| Crystal | Space group | Case | Functional | Remark | Maximum local spin moment [Bohr magnetons] |
|---|---|---|---|---|---|
| Gd$_{2}$ZnO$_{4}$ | C2/m | - | SOGGA | - | 6.781 |
| C-type erbium disilicate | - | (110) face, 5.3 Å film | GGA-PBEsol | - | 2.811 |
| Ca$_{2}$NiTe$_{4}$O$_{10}$Cl$_{2}$ | P$\bar{1}$ | - | TM | - | 1.595 |
| Eu2PBr | R-3m | - | HSEsol | - | 6.905 |
| Zn2Cr3O8 | C2/m | (100) surface, 9.5 Å film | rMS-RPBEl | - | 2.104 |
| In$_{4}$Ga$_{3}$AlP$_{8}$ | Pm | neutral In-site vacancy (V$_\text{In}$) (site 1 of 4), 32-atom cell | MS-PBEl | - | 0.334 |
| Co$_{7}$Ge$_{3}$Si | P3m1 | - | r²SCAN | - | 1.832 |
| holmium oxide | P$\bar{3}$m1 | - | GGA-PBEsol | not the ground state | 3.839 |
| tetragonal K$_{2}$O$_{4}$OsRb | I$\bar{4}$m2 | - | r²SCAN | - | 0.472 |
| Ag$_{2}$MnCr$_{2}$S$_{6}$ | C2/m | - | r2SCAN+rVV10 | - | 3.218 |
| W$_{2}$Mo$_{3}$S$_{2}$Se$_{8}$ | - | Al at the Mo position (Al$_\text{Mo}$) (site 3 of 3) in a sheet, 1 in 6 | r²SCAN | - | 0.829 |
| Rb$_{2}$CdPb | Cmcm | In at the Pb position (In$_\text{Pb}$), 1 in 8 | r2SCAN+rVV10 | doubtful: the result may have an error that comes from the set-up or the analysis | 0.136 |